Simulation summary

[r2SCAN] Zr3TaWC5 (Cm): density of states N(E) averaged over approximately E_F ± 0.4 eV = 0.250 states/eV per atom
[PBEsol] TiWB2 (Pmc21), neutral Ti_W, 32-atom host supercell: density of states N(E) averaged over approximately E_F ± 0.4 eV = 0.236 states/eV per atom